Calculated properties

With SOGGA, we obtain for rhombohedral In₃AlP₃As in No. 160 an atomic volume of 24.5 Å3/atom.

Calculations on tetragonal SrMg₂PAs in No. 107 with DFT (PBEsol) yield a formation enthalpy of -0.85 eV/atom.

With DFT-LDA, we obtain for trigonal NaLi₂LaP₂ in No. 164 a formation enthalpy of -0.98 eV/atom.

With DFT (PBEsol), we obtain for Be2Zn3CdSe3STe2 in P1 a highest Γ-point phonon frequency of the simulation cell of 495.3 cm^-1 and a ΔH_mix relative to Be₂Zn₃CdSe₄Te₂ (P1) and Be₂Zn₃CdS₄Te₂ (P1) of 1.980 meV atom⁻¹.